First-principles data

Compound & Space group & System & Method & Result \\
\hline
rhombohedral Ca2RuPt3 & #166 & - & DFT (PBEsol) & V/N 18.0 A^3/atom \\
Nb3Te2 & I4/mmm & -1% biaxial strain in the (001) plane & DFT (LDA) & electronic density of states near the Fermi level (within about 0.2 eV) 0.489 states/eV per atom \\
cubic LiTiPdIn & #216 & - & SCAN & average electron effective mass 1.65 m_e \\
CaLaPdZn2 & Imm2 & -1.2% biaxial strain in the (100) plane & DFT (PBEsol) & electronic density of states near the Fermi level (within about 0.2 eV) 0.651 states/eV per atom; E_strain 2.131 meV per atom; average of the two in-plane principal stresses (tension taken as positive) -1.416 GPa \\
CsRbLu2O4 & P-6m2 & - & AM05 & average electron effective mass 0.50 m_e \\
monoclinic Rb2InScS4 & #10 & - & DFT (PBEsol) & average electron effective mass 0.41 m_e \\
orthorhombic GeSi5 & #44 & -0.75% axial strain in the [010] direction & SOGGA11-X & calculated E_g (direct) 3.423 eV \\
triclinic Bi2In2S5O & #1 & (010) biaxial strain, ε = -2.25% & DFT (r2SCAN) & V/N 23.0 A^3/atom \\